Simulation summary

orthorhombic Ti2NbAl3 in #65, neutral Al-on-Nb antisite (Al_Nb), 36-atom supercell, referenced to the pure elements by HSE06 hybrid DFT (remark: doubtful: it includes the strain energy of another functional's geometry) => defect formation enthalpy ΔHf 0.23 eV
tetragonal Ti2AlSn in #123, neutral interstitial Xe (Xe_i), 32-atom supercell, referenced to the pure elements by PET-OMAD-S (machine-learned potential) => defect formation enthalpy ΔHf 8.29 eV
tetragonal Nb8Rh in #139, neutral interstitial C (C_i), Rh-rich environment, 27 atoms per supercell by r2SCAN meta-GGA => defect formation enthalpy ΔHf -0.48 eV
rhombohedral MgScAu4Al2 in #166, neutral Mg-site vacancy (V_Mg), 32-atom supercell, referenced to the pure elements by r2SCAN meta-GGA => defect formation enthalpy ΔHf 1.02 eV
hexagonal Zr5Sn3Si in #193, neutral Si-on-Sn antisite (Si_Sn), 36-atom supercell, referenced to the pure elements by r2SCAN meta-GGA => defect formation enthalpy ΔHf -0.04 eV
ScHfZn2 in P4/mmm, neutral Sc-on-Zn antisite, 32-atom cell, from the pure elements by DFT (PBEsol) => defect formation enthalpy ΔHf 1.72 eV
ZrF4, neutral Zr vacancy in a sheet, 40-atom cell, Zr-rich by r2SCAN meta-GGA (remark: doubtful: it includes the strain energy of another functional's geometry) => defect formation enthalpy ΔHf 23.00 eV
trigonal PdCuSn2 in #164, neutral Sn-on-Cu antisite (Sn_Cu), 36-atom supercell, referenced to the pure elements by HSE06 hybrid DFT (remark: doubtful: it includes the strain energy of another functional's geometry) => defect formation enthalpy ΔHf 1.10 eV
tetragonal Y2SiS in #141, neutral S-site vacancy (V_S), 32-atom supercell, referenced to the pure elements by r2SCAN meta-GGA => defect formation enthalpy ΔHf 5.20 eV
Y2Ni4CuP3 in P-4m2, neutral Cu-on-Ni antisite (site 3 of 3), 40-atom cell, from the pure elements by PET-OMat-S (machine-learned potential) => defect formation enthalpy ΔHf 0.74 eV
monoclinic Cu3Zn in #12, neutral Cu-site vacancy (V_Cu) (site 1 of 3), Zn-rich environment, 32 atoms per supercell by HSE06 hybrid DFT (remark: doubtful: it includes the strain energy of another functional's geometry) => defect formation enthalpy ΔHf 0.75 eV
rhombohedral ordered Cd0.5Zn0.5O in #160, neutral Zn-on-Cd antisite (Zn_Cd) (site 2 of 2), 32-atom supercell, referenced to the pure elements by PET-OMat-S (machine-learned potential) => defect formation enthalpy ΔHf -0.91 eV
orthorhombic Sc5As4Se in #71, neutral interstitial O (O_i), 30-atom supercell, referenced to the pure elements by HSE06 hybrid DFT (remark: doubtful: it includes the strain energy of another functional's geometry) => defect formation enthalpy ΔHf -2.07 eV
BaCaBiBr in R-3m, neutral Ca vacancy, 32-atom cell, from the pure elements by HSE06 hybrid DFT (remark: doubtful: it includes the strain energy of another functional's geometry) => defect formation enthalpy ΔHf 3.90 eV
Pb8S4Se3Te in P-1, neutral Te-on-Pb antisite (site 1 of 4), 32-atom cell, from the pure elements by HSE06 hybrid DFT => defect formation enthalpy ΔHf 2.10 eV
NiAuCu2Zn4 in R-3m, neutral Zn vacancy (next to 3 Au, 4 Cu, 1 Ni and 6 Zn), 32-atom cell, from the pure elements by HSE06 hybrid DFT (remark: doubtful: it includes the strain energy of another functional's geometry) => defect formation enthalpy ΔHf 1.02 eV